compound; space group; case; method; result
silicon; Fd-3m; ordered B-for-Si substitution (1 per 32 Si sites), neutral Si31B cell of symmetry I-43m, in tension along [111], other stresses relaxed; r2SCAN meta-GGA; "E_strain at tensile strain ε = 15% 213.0 meV atom⁻¹; E_strain at tensile strain ε = 16.2% 244.3 meV atom⁻¹; E_strain at tensile strain ε = 16.9% 260.3 meV atom⁻¹"
aluminum nitride; P63mc; ordered Ga-for-Al substitution (1 per 8 Al sites), wurtzite structure, neutral Al7GaN8 cell of symmetry P3m1, in tension along [0001], other stresses relaxed; r2SCAN meta-GGA; "E_strain at tensile strain ε = 15% 238.4 meV atom⁻¹; E_strain at tensile strain ε = 16.2% 271.4 meV atom⁻¹; E_strain at tensile strain ε = 17.5% 303.7 meV atom⁻¹"